Computed values

HSE06-D3(BJ)//r2SCAN+rVV10 gives the reaction O-[C4H12NSi]* + Ta(NMe2)5 → O-Ta(NMe2)4* + [C4H12NSi]NMe2 (Ta(NMe2)5 = pentakis(dimethylamido)tantalum) at a full inhibitor layer of bis(dimethylamino)dimethylsilane (bound by SiMe2(NMe2)2 + H* → SiC4H12N* + C2H7N; 2.1 per nm²), less one molecule per cell, on amorphous SiO2 with 4.1 OH per nm² (1.45 nm² cell) (remark: not checked against measurements; from a constrained structure, not a true saddle; one patch of a glass that a learned potential made; the reference layer relaxed to a lower form; the slab has a lower form) a TS energy relative to separated reactants of 1.10 eV and an activation energy E_a referenced to the adsorbed state of 2.07 eV.
optB88-vdW//r2SCAN+rVV10 gives the reaction O-H* + Mo(PhEt)2 → O-Mo(PhEt)(PhEt·H)* (Mo(PhEt)2 = bis(ethylbenzene)molybdenum) at a full inhibitor layer of bis(dimethylamino)dimethylsilane (bound by SiMe2(NMe2)2 + H* → SiC4H12N* + C2H7N; 1.8 per nm²) on a-Al2O3 slab with 7.2 surface OH per nm² (A = 1.11 nm² per cell) (remark: not checked against measurements; a spectator ligand has slipped on or left its metal; an unconfirmed saddle; one patch of a glass that a learned potential made; the slab has a lower form) a TS energy relative to separated reactants of 2.08 eV and a TS energy on the inhibited surface relative to that on the uninhibited surface, each at its best site of 2.05 eV.
optB88-vdW//r2SCAN+rVV10 gives the reaction HfCp(NMe2)3 → Hf(C5H5)(NMe2)2* + NMe2* (HfCp(NMe2)3 = (cyclopentadienyl)tris(dimethylamido)hafnium) at a full inhibitor layer of CF3COOH (bound by CF3COOH → C2O2F3* + ½ H2; 6.1 per nm²) on bare Cu(111) (1.48 nm² cell) (remark: not checked against measurements; a lower path may exist; from a constrained structure, not a true saddle; the inhibitors move aside, over an unknown barrier) a TS energy relative to separated reactants of 4.75 eV and a TS energy on the inhibited surface relative to that on the uninhibited surface, each at its best site of 5.15 eV.
r2SCAN+rVV10 predicts that the reaction HfCp(OMe)3 → C8H13HfO3* + H* (by C-H scission; HfCp(OMe)3 = (cyclopentadienyl)trimethoxohafnium) at a full inhibitor layer of acetic acid (bound by AcOH → C2H3O2* + ½ H2; 7.4 per nm²), less one molecule per cell, on bare W(110) surface (A = 1.48 nm² per cell) (remark: not checked against measurements) has a TS energy relative to separated reactants of 1.30 eV, an activation energy E_a referenced to the adsorbed state of 1.73 eV and a TS energy on the inhibited surface relative to that on the uninhibited surface, each at its best site of 4.59 eV.
r2SCAN+rVV10 gives the reaction MoO2Cl2 → MoOCl2* + O* at a full inhibitor layer of ethanol (bound by EtOH → C2H5O* + ½ H2; 5.7 per nm²), less one molecule per cell, on bare Ru(0001) (1.57 nm² cell) (remark: not checked against measurements; the inhibitors move aside, over an unknown barrier; the top may be a constrained point on the way into the layer) a TS energy relative to separated reactants of -0.69 eV and a TS energy on the inhibited surface relative to that on the uninhibited surface, each at its best site of 2.37 eV.
r2SCAN+rVV10 gives the reaction O-[C8H11O2Si]* + Hf(NMe2)4 → O-Hf(NMe2)3* + [C8H11O2Si]NMe2* (Hf(NMe2)4 = tetrakis(dimethylamido)hafnium) at a full inhibitor layer of trimethoxy(phenyl)silane (bound by SiPh(OMe)3 + H* → SiC8H11O2* + CH4O; 2.5 per nm²) on a-HfO2 slab with 6.7 surface OH per nm² (A = 1.19 nm² per cell) (remark: not checked against measurements; from a constrained structure, not a true saddle; one patch of a glass that a learned potential made) a TS energy relative to separated reactants of 3.44 eV and an activation energy E_a referenced to the adsorbed state of 4.30 eV.
rev-vdW-DF2//r2SCAN+rVV10 predicts that the reaction N-H* + Ru(cymene)(chd) → N-Ru(cymene)(chd·H)* (Ru(cymene)(chd) = (1,3-cyclohexadiene)(p-cymene)ruthenium) at a full inhibitor layer of acetylacetone (enol) (bound by Hacac + NH2* → C5H7O2* + NH3; 3.4 per nm²) on a-Si3N4 with 4.3 NH2/nm² and 4.3 NH/nm² (A = 1.16 nm² per cell) (remark: not checked against measurements; from a constrained structure, not a true saddle; its edge-sharing tetrahedra may be unusually reactive; one patch of a glass that a learned potential made; the slab has a lower form) has a TS energy relative to separated reactants of 5.40 eV, an activation energy E_a referenced to the adsorbed state of 6.15 eV and a TS energy on the inhibited surface relative to that on the uninhibited surface, each at its best site of 4.70 eV.
r2SCAN+rVV10 predicts that the reaction [CHO2]* + Ru(tmm)(CO)3 → [CHO2]Ru(tmm)(CO)2* + CO (Ru(tmm)(CO)3 = tricarbonyl(trimethylenemethane)ruthenium) at a full inhibitor layer of HCOOH (bound by HCOOH → CHO2* + ½ H2; 5.6 per nm²), less one molecule per cell, on pristine (100) surface of TiN (A = 1.78 nm² per cell) (remark: not checked against measurements) has a TS energy relative to separated reactants of 0.93 eV, an activation energy E_a referenced to the adsorbed state of 1.96 eV, a reaction energy with the products still adsorbed, referenced to the separated reactants of 0.57 eV and a reaction energy including product desorption, relative to the separated reactants of 1.13 eV.
rev-vdW-DF2//r2SCAN+rVV10 predicts that the reaction Mo(cht)(CO)3 → Mo(cht)(CO)3* (between the inhibitors; Mo(cht)(CO)3 = tricarbonyl(cycloheptatriene)molybdenum) at a full inhibitor layer of trimethoxy(propyl)silane (bound by Si(nPr)(OMe)3 → SiC5H13O2* + CH2O* + ½ H2; 2.0 per nm²) on bare Mo(110) surface (A = 1.54 nm² per cell) (remark: not checked against measurements; the inhibitors move aside, over an unknown barrier; the top may be a constrained point on the way into the layer) has a TS energy relative to separated reactants of 0.49 eV and an activation energy E_a referenced to the adsorbed state of 1.14 eV.